DFT results

NaAg₃Cl₃Br (P4/mmm) by PBEsol → average ε∞ 4.947, isotropically averaged refractive index n(λ → ∞) 2.224
Ag₂Al₂SSe₃ (C2), +1.2% uniaxial strain along [100] by PBEsol (remark: doubtful) → average ε∞ 7.074, isotropically averaged refractive index n(λ → ∞) 2.660
Pb₄CaTe₅ (I4/mmm) by HLE16 → average ε∞ 13.75, isotropically averaged refractive index n(λ → ∞) 3.708
BeCd₂ZnSe₄ (R3m), on the lattice of BeCd2ZnS4 by r²SCAN+D3(BJ) → average ε∞ 6.336, isotropically averaged refractive index n(λ → ∞) 2.517
Sr₂MgB₂S₆ (C2/m) by PBEsol → average ε∞ 5.350, isotropically averaged refractive index n(λ → ∞) 2.313
Pb2O3 (P21/c), +1% uniaxial strain along [100] by PBEsol (remark: doubtful) → average ε∞ 7.592, isotropically averaged refractive index n(λ → ∞) 2.755
LiAlSn₂O₆ (R3) by N12 → average ε∞ 3.883, isotropically averaged refractive index n(λ → ∞) 1.970, birefringence (ne − no) -0.007
ullmannite-type IrSbSe by N12 → average ε∞ 18.25, isotropically averaged refractive index n(λ → ∞) 4.272, birefringence (ne − no) 0.000
Al₃InGa₂As₂P₄ (C2) by PBEsol → average ε∞ 10.10, isotropically averaged refractive index n(λ → ∞) 3.177
SrCaO4 (C2/m) by PBEsol → average ε∞ 3.385, isotropically averaged refractive index n(λ → ∞) 1.840
Ga3AlPAs3 (Pmm2), +1.5% uniaxial strain along [010], other dimensions held by PBEsol (remark: doubtful) → average ε∞ 12.15, isotropically averaged refractive index n(λ → ∞) 3.486
CsRbH₄N₂ (Pm), +3% biaxial strain in the (001) plane by r2SCAN → average ε∞ 2.612, isotropically averaged refractive index n(λ → ∞) 1.616
HgGaAlTe₄ (I4̄) by r²SCAN+D3(BJ) → average ε∞ 8.979, isotropically averaged refractive index n(λ → ∞) 2.997
Mg₂CdZnTe₄ (P4̄m2), +3% biaxial strain in the (110) plane by LDA+U (remark: doubtful) → average ε∞ 7.186, isotropically averaged refractive index n(λ → ∞) 2.681
SrZrP₂O₈ (C2/m), on the lattice of SrZrAs2O8 by r²SCAN+D3(BJ)-ATM → average ε∞ 2.871, isotropically averaged refractive index n(λ → ∞) 1.694
Li₂BF₅ (I4₁/amd) by PBEsol → average ε∞ 1.906, isotropically averaged refractive index n(λ → ∞) 1.381, birefringence (ne − no) -0.011